Simulation summary

formula & space group & system & method & remark & result \\
\hline
reaction cyclo[C(CH3)(CHC(CH3)(O))OSi]* → SiC(CH3)(CHC(CH3)(O))(O)* on Rh(100) & - & - & rev-vdW-DF2 & this method missed its lab check; further bonds break past the saddle & activation barrier from the adsorbed reactant 2.12 eV \\
quartz (SiO$_{2}$) & P3$_{2}$21 & defect pair of a substitutional sulfur impurity at the oxygen site and a hydrogen interstitial, net spin 1 μB at charge 0 and 0 μB at charge -1, in a metastable form at charge 0 & r2SCAN + one-dimensional multiphonon theory with HSE06 coupling & one charge is never the lowest (negative U); such values missed their lab check badly, and real capture can be far faster & direct multiphonon capture cross-section at 300 K (electron capture at charge 0) 3.3e-23 cm² \\